Compound; Symmetry; Case; Method; Remark; Result
HfZrO4; P21; Ti substitutional on Hf (Ti(Hf)), chemically ordered alloy; r²SCAN with HSE06 band edges; this method missed its lab check on levels; "ZPL position for hole capture by a center of charge -1 3.99 eV; lattice relaxation energy for hole capture by the -1 charge state 0.89 eV; average phonon energy for hole capture in charge state -1 71 meV; Huang–Rhys factor S (lower bound, hole capture, q = -1) 12.6; ΔE_b (classical, nonradiative hole capture, q = -1) 2.68 eV; emission linewidth at room temperature for hole capture by the -1 charge state 0.63 eV"
HfO2; P42/nmc; Fe in an interstitial position (Fe(i)); r²SCAN with HSE06 band edges; a lower state may be missing; "zero-phonon line for electron capture in charge state +3 3.59 eV; Franck-Condon shift d_FC for capture of an electron by a center of charge +3 1.06 eV; average vibrational quantum for electron capture by a centre of charge +3 65 meV; lower limit on the Huang–Rhys factor for electron capture by a center of charge +3 16.3; classical electron capture barrier ΔE_b (initial charge +3) 1.51 eV; PL band width W(300 K) for electron capture by the +3 state 0.67 eV"
diamond-cubic Ge; -; P in an interstitial position (P(i)); r²SCAN with HSE06 band edges; "an unsure finite-size correction; a lower state may be missing; a charge may not be stable; this method missed its lab check on levels"; "zero-phonon line for electron capture in charge state +1 0.39 eV; Franck-Condon shift d_FC for capture of an electron by a center of charge +1 0.30 eV; average vibrational quantum for electron capture by a centre of charge +1 18 meV; lower limit on the Huang–Rhys factor for electron capture by a center of charge +1 16.3; classical electron capture barrier ΔE_b (initial charge +1) 0.01 eV"
2H-WSe2; P63/mmc; Fe substitutional on W (Fe(W)); DD-RSH-CAM; "a less sure level; this method missed its lab check on levels"; "zero-phonon line for electron capture in charge state 0 0.85 eV; Franck-Condon shift d_FC for capture of an electron by a center of charge 0 0.02 eV; peak emission energy E_em for electron capture at charge 0 (if radiative) 0.83 eV; PL band width W(300 K) for electron capture by the 0 state 0.08 eV"